First-principles data

- a-InGaZnO4 at a low density of 5.24 g/cm³, O atom (bonded to 2 Ga and 1 Zn at 1.81 to 1.96 Å), undefected host, quenched structure no. 6: HSE06 on r2SCAN geometries (remark: such values missed their lab check; a learned potential made the glass) quadrupole coupling C_Q of ¹⁷O 5.70 MHz
- H–Si(100)(2×1) with one Si–H bond per dimer atom, C atom (in C10H14IrO4; bonded to 3 H and C; one of 4 alike) of the adsorbed product of the step Si-H* + Ir(acac)3 → Si-Ir(acac)2* + Hacac, surface coverage 0.85 nm⁻²: r2SCAN on r2SCAN+rVV10 geometries (remark: the product may have lower forms) Bader charge of C (ground state) -0.01 e, Bader charge of C (with the core hole, counting its charge) -1.12 e, adsorbate's gain of Bader electrons with the core hole (which overstates the charge transfer) 0.14, range of the initial-state C 1s shifts over the like atoms (highest less lowest) 0.19 eV